First-principles data

compound & space group & functional & result \\
\hline
Nb$_{6}$AlTe & Pm$\bar{3}$, No. 200 & DFT (r2SCAN) & mean phonon frequency (Nb) 156 cm-1; mean phonon frequency (Al) 273 cm-1; mean phonon frequency (Te) 147 cm-1 \\
rock-salt LuS & - & DFT (r2SCAN) & mean phonon frequency (Lu) 88 cm-1; mean phonon frequency (S) 282 cm-1 \\
Y$_{2}$Cu$_{2}$O$_{2}$TeS & P4mm, No. 99 & DFT (r2SCAN) & mean phonon frequency (Y) 173 cm-1; mean phonon frequency (Cu) 95 cm-1; mean phonon frequency (O) 428 cm-1; mean phonon frequency (Te) 107 cm-1; mean phonon frequency (S) 226 cm-1 \\
SrMg$_{2}$(AsO$_{4}$)$_{2}$ & P$\bar{1}$, No. 2 & DFT (r2SCAN) & mean phonon frequency (Sr) 125 cm-1; mean phonon frequency (Mg) 325 cm-1; mean phonon frequency (As) 333 cm-1; mean phonon frequency (O) 466 cm-1 \\
ε-Cu3Sb & Pmmn & DFT (r2SCAN) & mean phonon frequency (Cu) 121 cm-1; mean phonon frequency (Sb) 113 cm-1 \\
YScS$_{3}$ & Pnma, No. 62 & DFT (r2SCAN) & mean phonon frequency (Y) 133 cm-1; mean phonon frequency (Sc) 207 cm-1; mean phonon frequency (S) 236 cm-1 \\
MgCoPdO$_{4}$ & Imma, No. 74 & r2SCAN+U & mean phonon frequency (Mg) 326 cm-1; mean phonon frequency (Co) 219 cm-1; mean phonon frequency (Pd) 267 cm-1; mean phonon frequency (O) 453 cm-1 \\
NaBa$_{3}$PaO$_{6}$ & R$\bar{3}$c, No. 167 & DFT (r2SCAN) & mean phonon frequency (Na) 174 cm-1; mean phonon frequency (Ba) 102 cm-1; mean phonon frequency (Pa) 151 cm-1; mean phonon frequency (O) 304 cm-1 \\
SrCa$_{2}$WN$_{4}$ & Pbca, No. 61 & DFT (r2SCAN) & mean phonon frequency (Sr) 122 cm-1; mean phonon frequency (Ca) 217 cm-1; mean phonon frequency (W) 203 cm-1; mean phonon frequency (N) 468 cm-1 \\
LaZnAsSe & R$\bar{3}$m, No. 166 & r2SCAN+rVV10 & mean phonon frequency (La) 109 cm-1; mean phonon frequency (Zn) 121 cm-1; mean phonon frequency (As) 148 cm-1; mean phonon frequency (Se) 132 cm-1 \\
LiMn$_{4}$O$_{8}$ & P2$_{1}$2$_{1}$2$_{1}$, No. 19 & r2SCAN+U & mean phonon frequency (Li) 398 cm-1; mean phonon frequency (Mn) 321 cm-1; mean phonon frequency (O) 480 cm-1 \\
PdSiSeS2 & C2/m & r2SCAN+rVV10 & mean phonon frequency (Pd) 151 cm-1; mean phonon frequency (Si) 372 cm-1; mean phonon frequency (Se) 172 cm-1; mean phonon frequency (S) 271 cm-1 \\
YCoC & P4$_{2}$/mmc, No. 131 & DFT (r2SCAN) & mean phonon frequency (Y) 159 cm-1; mean phonon frequency (Co) 209 cm-1; mean phonon frequency (C) 579 cm-1 \\
YZrO$_{3}$ & C2, No. 5 & DFT (r2SCAN) & mean phonon frequency (Y) 198 cm-1; mean phonon frequency (Zr) 199 cm-1; mean phonon frequency (O) 408 cm-1 \\
antiperovskite Li3OBr & Pm-3m & DFT (r2SCAN) & mean phonon frequency (Li) 338 cm-1; mean phonon frequency (O) 351 cm-1; mean phonon frequency (Br) 106 cm-1 \\
AgBi$_{2}$RhO$_{6}$ & R3, No. 146 & DFT (r2SCAN) & mean phonon frequency 278 cm-1; Debye temperature of the mean phonon frequency 533 K; widest phonon gap 39 cm-1; zero point energy 51.7 meV/atom; isochoric specific heat at 298 K 0.287 J/(g K) \\